Calculated properties

Calculations on a nitrogen–aluminum defect pair (N_C–Al_C) in cubic diamond (carbon) (Cs-symmetric defect, net charge -2) with DFT-r2SCAN yield a mean distance from N to 2 C neighbours (for the defect's N, 96-site cell, one k-point) of 1.352 Å and a net spin moment of 0 μB.